Calculated properties

Formula; System; Functional; Remark; Result
bare alpha-Al2O3 (0001); "C atom (in C2H6N; bonded to 3 H and N; one of 2 alike) of the adsorbed product of the step SiMe2(NMe2)2 → SiMe2(NMe2)* + NMe2*, coverage 0.73 × 10¹⁴ cm⁻²"; r²SCAN+rVV10; the product may have lower forms; "shortest bond length C-H 1.09 Å; longest bond length C-H 1.11 Å; bond length C-N 1.44 Å; height above the adsorbate-free surface's top heavy atom 3.0 Å"
dried amorphous SiO2, with strained, exposed Si and 1.4 free OH per nm²; C atom (bonded to 3 H and Hf) of intact adsorbed Hf(MeCp)2Me(OMe), coverage 0.69 per nm²; r²SCAN+rVV10; "one small patch, and a learned potential made the glass; the surface is metastable, as it has a lower form"; "shortest bond length C-H 1.09 Å; longest bond length C-H 1.10 Å; bond length C-Hf 2.30 Å; height above the adsorbate-free surface's top heavy atom 2.1 Å"
0.25 ML O(hcp)/Ru(0001)-(2×2); "C atom (bonded to 3 H and N; one of 8 alike) of intact adsorbed Zr(NMe2)4, coverage 0.99 × 10¹⁴ cm⁻²"; r²SCAN+rVV10; -; "shortest bond length C-H 1.09 Å; longest bond length C-H 1.10 Å; bond length C-N 1.48 Å; height above the adsorbate-free surface's top heavy atom 1.7 Å"